Calculated properties

Calculations on trigonal germanium disulphide (space group No. 152) with GGA-PBEsol yield a CBM effective mass of 0.52 m0.

With TASK, we obtain for rhombohedral Ag2KPCl6 (space group No. 146) a CBM effective mass of 3.32 m0.

With SOGGA, we obtain for rhombohedral ZnHg2PbTe4 (space group No. 160) a CBM effective mass of 0.08 m0.

With OFR2, we obtain for triclinic C10H14MgN4O8 (space group No. 2) (under 2 GPa) (remark: doubtful) a CBM effective mass of 2.14 m0.

Calculations on triclinic C14H16Cl2N2O6 (space group No. 2) (under 4 GPa) with DFT-LDA (remark: doubtful) yield a CBM effective mass of 6.06 m0.

Calculations on monoclinic silicon(IV) fluoride (space group No. 15) (under biaxial strain of -1% in the (001) plane) with HSE06+D3 yield a CBM effective mass of 0.64 m0.

Calculations on Rb2Na2Pb4SbAs3 (space group Cm) (+2% biaxial strain in the (001) plane) with r2SCAN meta-GGA (remark: doubtful) yield a CBM effective mass of 0.28 m0.

With optPBE-vdW, we obtain for monoclinic AgScSrTe3 (space group No. 11) a CBM effective mass of 0.51 m0.

With DFT-LDA, we obtain for monoclinic C20H12F2N4O4 (space group No. 15) (remark: doubtful) a CBM effective mass of 7.37 m0.

Calculations on hexagonal MoW2Se6 (space group No. 187) (under biaxial strain of +0.75% in the (0001) plane) with GFN1-xTB (tight binding) (remark: doubtful: it relaxed to a cell whose proportions differ from the given one's by over 8%) yield a CBM effective mass of 1.01 m0.

Calculations on MgLi2SiS2Se2 (space group C2) with DFT-LDA yield a CBM effective mass of 0.25 m0.

With DFT-LDA, we obtain for C12H4F4Cl2O2 (space group P-1) (remark: doubtful) a CBM effective mass of 2.59 m0.

With r2SCAN meta-GGA, we obtain for Cd4Se3Te (space group Cm) (+1.2% biaxial strain in the (100) plane) a CBM effective mass of 0.09 m0.

Calculations on 15R-zinc monosulfide ((0001)-plane biaxial strain: +4.5%, cell clamped out of plane) with TPSS yield a CBM effective mass of 0.17 m0. As measured, unstrained ZnS (phase not stated) has an electron mass of 0.28 m_e (300 K).

Calculations on C5H4N2O3S2 (space group P-1) (at 1 GPa) with rVV10 yield a CBM effective mass of 2.22 m0.

Calculations on tetragonal ordered MgSe0.5S0.5 (space group No. 115) (uniaxially strained by -2% along [100]) with GGA-PBEsol yield a CBM effective mass of 0.23 m0.

Calculations on monoclinic TaLuSe4 (space group No. 13) (+1.8% [001]/[010] shear strain) with r2SCAN meta-GGA yield a CBM effective mass of 1.23 m0.

Calculations on monoclinic W3Se3S2Te (space group No. 8) (+6.75% [100]/[010] shear strain) with vdW-DF-cx yield a CBM effective mass of 0.63 m0.

Calculations on monoclinic ZrHf2Pb2O8 (space group No. 12) (under 20 GPa) with MGGAC (remark: doubtful) yield a CBM effective mass of 1.18 m0.

With EV93, we obtain for monoclinic TaRbP2O8 (space group No. 12) (uniaxially strained by +1% along [001]) (remark: doubtful) a CBM effective mass of 1.16 m0.

With mBJ, we obtain for monoclinic In4SiO8 (space group No. 12) a CBM effective mass of 0.35 m0.

With WC, we obtain for orthorhombic SnAuYS3 (space group No. 63) (remark: doubtful) a CBM effective mass of 0.42 m0.

Calculations on AuIF6 (space group Immm) with vdW-DF3-opt2 (remark: doubtful) yield a CBM effective mass of 0.55 m0.

With r²SCAN+rVV10, we obtain for hexagonal PtCaO3 (space group No. 186) a CBM effective mass of 3.03 m0.